gaseous La(SH)3, name: tris(sulfanyl)lanthanum by r2SCAN-D4//ωB97X-D3(BJ) (remark: not checked against measurements) → VIE 8.67 eV, IP_ad 8.16 eV, vertical electron affinity (VEA) 1.15 eV, EA (adiabatic) 1.34 eV, vertical detachment energy of the anion 1.66 eV
Mg-doped Rh(100) (one substitutional dopant, site 1.8 Å below the surface) by rev-vdW-DF2 (remark: this method missed its lab check on pure metals) → energy to replace one rhodium atom with magnesium using the elemental solids as reservoirs -0.78 eV, segregation energy E_seg with respect to the same type of site at a depth of 3.7 Å (negative if this site is favoured) -0.15 eV
polar o-ZrO2 with 6.25% of the cations replaced by In and 1.56% of the O sites left vacant as compensation, (111) film, equibiaxial strain +2%, one SQS realization, cell contents Zr30In2O63 by HSE06 on r2SCAN+rVV10 geometries (remark: not checked against measurements) → calculated energy band gap (counting any defect levels) 5.00 eV
H2O2 adsorbed on silicon (100)-(2×1) terminated with one F per dimer atom, adsorbed without dissociation, 0.85/nm² by rev-vdW-DF2//r2SCAN+rVV10 (remark: not checked against measurements; at best metastable, as a reacted form is lower in r2SCAN+rVV10) → electronic adsorption energy ΔE_ads, exothermic negative -0.39 eV